{"compound": "triniobium octachloride", "system": "sheet, on the lattice of Nb3Br8", "method": "PBE", "work function [eV]": 4.44}
{"compound": "Mo3SnSe8", "system": "sheet", "method": "PBE+D3(BJ)", "remark": "doubtful", "work function [eV]": 5.19}
{"compound": "Mn2P2S3Te3", "system": "sheet", "method": "PBE", "remark": "doubtful", "work function [eV]": 4.85}
{"compound": "InNbS3", "system": "sheet", "method": "r2SCAN", "remark": "doubtful", "work function [eV]": 4.23}
{"compound": "NiOCl", "system": "sheet, on the lattice of CrOCl", "method": "PBEsol", "work function [eV]": 5.88}
{"compound": "rhodium(IV) oxide", "system": "sheet, +1% biaxial strain in its plane", "method": "PBEsol", "work function [eV]": 6.88}
{"compound": "RuNiF6", "system": "sheet", "method": "LAK", "remark": "not the ground state", "work function [eV]": 7.18}
{"compound": "TiVPbS6", "system": "sheet", "method": "r²SCAN+rVV10", "remark": "doubtful", "work function [eV]": 6.38}
{"compound": "titanium(II) chloride", "system": "sheet, on the lattice of TiS2", "method": "LDA", "work function [eV]": 4.18}
{"compound": "NiTa2S4", "system": "sheet", "method": "PBE", "work function [eV]": 5.66}
{"compound": "ZrTe2", "system": "sheet, -1.5% biaxial strain in its plane", "method": "rSCAN", "work function [eV]": 4.95}
{"compound": "chromium antimony trisulfide", "system": "sheet, -2.4% biaxial strain in its plane", "method": "WC", "remark": "doubtful", "work function [eV]": 5.15}